Simulation summary

Si: silicon with 3 N added and 1 Si removed, in charge state +1, structure 7404fc by r2SCAN => E − E_initial -1.60 eV